Calculated properties

ZnHOF (R3m) (R3m before relaxation) was studied in evGW0@r²SCAN, where its theoretical band gap equals 6.61 eV. Measurements on ZnHOF (Pna21) find an optical gap of 3.6 eV (298 K, direct transition assumed, UV-Vis Tauc plot). Cs4KCuO2Te (P4/mmm) was studied in r²SCAN+D4, where its theoretical band gap equals 1.03 eV. Within r²SCANh, In2STe2 (Cm) is found to have a theoretical band gap of 2.01 eV. Within HSE, KBaYWO6 (F-43m) is found to have a theoretical band gap of 3.95 eV. Within M06-SX, MgZn4SeTe4 (Imm2) is found to have a theoretical band gap of 2.38 eV. Within HISS+SOC, Mg₂STe (R3m) (+1.5% shear, axes [11̄00] and [0001]) is found to have a theoretical band gap of 2.37 eV. layered perovskite Sr₂Nb₂O₇ (Cmc2₁) was studied in r²SCAN50, where its theoretical band gap equals 7.37 eV. Experiment gives it a band gap of 3.9 eV (layered perovskite). SrSn₂Br₅Cl (Cm) was studied in GGA-PBEsol, where its theoretical band gap equals 2.46 eV.